Calculated properties

Within r²SCAN+rVV10, CuAu-type InGaAs2 (temperature: 300) is found to have a phonon thermal conductivity along the c axis at 300 K from r2SCAN Boltzmann transport calculations of 19.14 W/mK. Measurements on In0.5Ga0.5As (alloy, F-43m) find a thermal conductivity of 0.05 W/(cm K) (polycrystal, lattice part, minimum of the alloy series).

LaFe3IrSb12 (space group R-3) (temperature: 300) was studied in DFT (r2SCAN), where its phonon thermal conductivity along the c axis at 300 K from r2SCAN Boltzmann transport calculations equals 3.36 W/mK.

Within r²SCAN+rVV10, K2TlAsTe3 (space group P213) (temperature: 300) is found to have a phonon thermal conductivity along the c axis at 300 K from r2SCAN Boltzmann transport calculations of 0.31 W/mK.

MgAl2SiAs4 (space group I-4) (temperature: 300) was studied in DFT (r2SCAN), where its phonon thermal conductivity along the c axis at 300 K from r2SCAN Boltzmann transport calculations equals 32.31 W/mK.

Zn2TaN3 (space group Imm2) (temperature: 300) was studied in DFT (r2SCAN), where its phonon thermal conductivity along the c axis at 300 K from r2SCAN Boltzmann transport calculations equals 34.34 W/mK.

PaCoPb (space group F-43m) (temperature: 300) was studied in DFT (r2SCAN), where its phonon thermal conductivity along the c axis at 300 K from r2SCAN Boltzmann transport calculations equals 9.34 W/mK.

Within DFT (r2SCAN), Pt3HfO8 (space group P2/m) (temperature: 300) is found to have a phonon thermal conductivity along the c axis at 300 K from r2SCAN Boltzmann transport calculations of 34.36 W/mK.

Be5Sb2SiTe4 (space group P-4m2) (temperature: 300) was studied in r²SCAN+rVV10, where its phonon thermal conductivity along the c axis at 300 K from r2SCAN Boltzmann transport calculations equals 36.23 W/mK and its Δκ_L/κ_L from natural to isotopically pure composition (r2SCAN+vdW, 300 K) equals 47.6 %.